RbCrW2O8 [P-3m1]
functional: HSE06
maximum absolute local magnetic moment on Cr (atomic-sphere integration): 2.41 μ_B

Ba4CoOs2O12 [R-3m]
functional: HSE06
maximum absolute local magnetic moment on Co (atomic-sphere integration): 2.67 μ_B
maximum absolute local magnetic moment on Os (atomic-sphere integration): 0.39 μ_B

Na3Ag3NiF8 [R-3m]
functional: HSE06
maximum absolute local magnetic moment on Ni (atomic-sphere integration): 1.75 μ_B

Ce2OsPt3Si4 [P-4m2]
functional: HSE06
maximum absolute local magnetic moment on Ce (atomic-sphere integration): 0.97 μ_B